First-principles data

Within DFT-HSE06, ScRh2NiB [P4/mmm] (-1.5% (110) biaxial strain) is found to have a density of states within about 0.2 eV of the Fermi level of 0.037 states/eV per atom, an energy relative to the unstrained cell of 6.789 meV/atom and a mean in-plane stress, positive in tension of -5.731 GPa. Within DFT-PBEsol, In3AuP4 [I-42m] is found to have a density of states within about 0.2 eV of the Fermi level of 0.514 states/eV per atom. LaPtZnAl2 [I4mm] was studied in DFT-r2SCAN, where its resistivity from phonons at 300 K (in the basal plane) equals 18.85 μΩ cm, its resistivity from phonons at 300 K (along c) equals 34.36 μΩ cm, its electron-phonon coupling constant λ equals 0.435 and its electrons' mean free path at 300 K equals 6.738 nm. Ga2Al2N3As [P3m1] (+3% (0001) biaxial strain) was studied in DFT-PBEsol, where its lowest optical phonon at the zone centre (negative if imaginary) equals 59.32 cm⁻¹. Within TASK, CsNa2BN2 [I4/mmm] is found to have an electron effective mass of 0.60 electron masses. Ag3Tl3TeSe5 [Cm] was studied in PET-MAD-S 1.6 (machine-learned potential), where its transverse speed of sound in a polycrystal equals 1.550 km/s and its elastic Debye temperature equals 179.2 K. Within rigid-ion Morse (force field), Sr5CaO6 [C2/m] is found to have a bulk modulus of 81 GPa. CaPtLi2 [P4/mmm] was studied in optPBE-vdW (remark: without LO-TO splitting), where its highest zone-center phonon equals 386 cm⁻¹.